Calculated properties

## phosphorus in silicon (001) strained by +2% and exposed to chlorine at Δμ = −0.57 eV
r2SCAN meta-GGA results
surface free energy: 0.968 J m-2
chemical potential for surface clearing: -1.01 eV
distance from a phase boundary: 0.44 eV